DFT results

- BaMg3C4N8 (R-3m): PET-OMAD-S (machine-learned potential) (remark: doubtful: the cell and its end members may not have kept one structure) energy of mixing from MgCN2 and BaCN2 in the R-3m structure 91.29 meV/atom